Computed values

Q: What does PET-OMat-S (machine-learned potential) give for Li2CuAs [F-43m]?
A: The lowest zone-center optical phonon frequency (negative if imaginary) is 130.2 cm⁻¹.

Task: estimate the HSE06 result for In$_4$Ga$_2$P$_3$As$_3$ [P3m1, no. 156] (P = 3 GPa).
Answer: relative change in volume ΔV/V$_0$ -4.005 %

Q: What does AM05 give for TaNb$_2$Pt$_3$Al$_6$ [Cmmm, no. 65]?
A: The atomic volume is 15.3 Å3/atom.

Q: What does MACE-MPA-0 (machine-learned potential) give for TiTaCr$_4$ [F-43m, no. 216] (under biaxial strain of +2% in the (110) plane)?
A: The atomic volume is 14.0 Å3/atom.

Task: estimate the r2SCAN result for Y$_2$Rh$_2$Cu [Immm, no. 71].
Answer: E$_{form}$ -0.70 eV/atom

Q: What does PBEsol give for BaMg$_6$Al$_2$ [P4/mmm, no. 123]?
A: The lowest zone-center optical phonon frequency (negative if imaginary) is 95.40 cm⁻¹, the phonon-limited basal-plane resistivity at 300 K is 13.96 μΩ cm, the c-axis electron-phonon resistivity at 300 K is 13.70 μΩ cm, the λ is 0.303 and the electronic mean free path at T = 300 K is 12.74 nm.

Q: What does HSE06 give for NiTa7 [P4/mmm]?
A: The lowest zone-center optical phonon frequency (negative if imaginary) is 92.85 cm⁻¹.

Q: What does PBEsol give for orthorhombic LaInO3 [Pnma]?
A: The lowest zone-center optical phonon frequency (negative if imaginary) is 66.98 cm⁻¹, the mean high-frequency relative permittivity is 4.949 and the zero-frequency electronic refractive index (directional average) is 2.225.